Calculated properties

crystal  space group  system  functional  result
orthorhombic Sc-Ni-Cu compound Sc3NiCu2  Cmmm  at 4 GPa  DFT (r2SCAN)  longest distance from Ni to its first shell of neighbours 2.747 Å; change in volume -3.579 %
orthorhombic LaNiO3 (lanthanum nickel oxide)  Imma  -  DFT (r2SCAN)  longest distance from Ni to its first shell of neighbours 1.926 Å
orthorhombic Nb-Ni compound NbNi3  Pmmn  uniaxial [010] strain of +2%  DFT (r2SCAN)  longest distance from Ni to its first shell of neighbours 2.683 Å; mean transverse strain -0.562 %
orthorhombic NiGe  Pnma  -2% biaxial strain in the (001) plane  DFT (r2SCAN)  longest distance from Ni to its first shell of neighbours 2.889 Å; strain normal to the (001) plane 2.474 %
orthorhombic Ni-Al compound Ni5Al3  Cmmm  (100) in-plane biaxial strain of +2%  DFT (r2SCAN)  longest distance from Ni to its first shell of neighbours 2.853 Å; strain normal to the (100) plane -3.084 %
CrB-type nickel monoboride  -  -  DFT (r2SCAN)  longest distance from Ni to its first shell of neighbours 2.158 Å